{"formula": "O vacancy with added H near the amorphous Al2O3/amorphous SiO2 interface", "case": "at a depth of 2.6 Å in amorphous Al2O3 from interface 1", "xc": "TASK", "remark": "one site in one model; a metastable level in HSE06; includes a wider rearrangement of the stack; the same calculation in HSE06 missed its lab check", "(+1/0) charge transition level above the VBM of amorphous Al2O3 [eV]": 4.73}
{"formula": "As vacancy near the interface of Al2O3 on As-terminated In0.5Ga0.5As(001)", "case": "6.8 Å into the In0.5Ga0.5As from interface 1, the upper As-terminated (001) face of In0.5Ga0.5As against Al2O3, site bonded to 2 Ga + 2 In", "xc": "HSE06", "remark": "one site in one model; one charge is only metastable; this method missed its lab check", "(0/-1) charge transition level above the VBM of amorphous Al2O3 [eV]": 4.74, "energy from the 0/-1 transition level up to the amorphous Al2O3 CBM [eV]": 0.70}
{"formula": "N_O near the Al2O3/Al0.25Ga0.75N(0001) interface", "case": "in a-Al2O3, 1.0 Å from interface 1 with the Ga face (0001) of Al0.25Ga0.75N, bonded to 2 Al and 1 Ga", "xc": "HSE06", "remark": "one site in one model; the glass itself may hold the carrier; a nearby site is lower; a lower state of another sort isn't counted; includes a wider rearrangement of the stack; not converged with the cell's size; this method missed its lab check", "(+3/+2) charge transition level above the VBM of amorphous Al2O3 [eV]": 0.97, "energy from the +3/+2 transition level up to the amorphous Al2O3 CBM [eV]": 4.47}
{"formula": "C_i near the a-Al2O3/a-InGaZn4O7 interface", "case": "defect bonded to 1 Al and 2 O at q = +2 and to 2 Al and 1 O at q = 0, located in amorphous Al2O3 2.0 Å from interface 2", "xc": "HSE06", "remark": "one site in one model; one charge is only metastable; includes a wider rearrangement of the stack; not converged with the cell's size; this method missed its lab check", "(+2/0) charge transition level above the VBM of amorphous Al2O3 [eV]": 3.39, "energy from the +2/0 transition level up to the amorphous Al2O3 CBM [eV]": 2.04}
{"formula": "O_i near the a-ZrO2/a-Al2O3 interface", "case": "depth of 3.2 Å in amorphous ZrO2 from interface 2, 2 O neighbor(s) in charge state +2, 3 Zr neighbor(s) in charge state -2", "xc": "HSE06", "remark": "one site in one model; this method missed its lab check", "(0/-2) charge transition level above the VBM of amorphous Al2O3 [eV]": 1.41, "energy from the 0/-2 transition level up to the amorphous Al2O3 CBM [eV]": 4.02}